According to PBEsol on HSE06 geometries, Al on Si's site next to Al on Si's site in diamond cubic Si [Fd-3m] (charge -1, spin 1/2, about D3d symmetry, nucleus: Si with 4 Si at 2.35 to 2.36 Å, 3.74 Å from the atom with the most spin, mean of 6 alike) has a net spin on the atom (in its Voronoi cell) of 0.027 electrons.

According to r2SCAN+rVV10, a neutral Ge atom on Si's site in clean Si(001)-2×1, calculated in a cell of four dimers (1.18 nm² surface cell) has a Hirshfeld charge of the Ge atom (in the sixth atomic layer) of -0.01 e and a Hirshfeld charge of the Ge atom (in the ninth atomic layer) of -0.01 e.

According to rev-vdW-DF2, CO surface species on a Mo3Si(110) slab with silicon termination (remark: this method missed its lab check) has an adsorption energy (negative if bound) of -1.69 eV and a formation energy (against CH4(g), H2O(g) and H2(g)) of 1.07 eV.

At the CCSD(T)//ωB97X-D3(BJ) level, the O⁻ + RuBr3⁺ ion-pair channel of gas-phase RuOBr3 under electron impact (remark: not checked against measurements; some of this molecule's thresholds have a large triples correction; a ground state's spin is unsure) shows a thermochemical threshold energy at 0 K of 12.06 eV.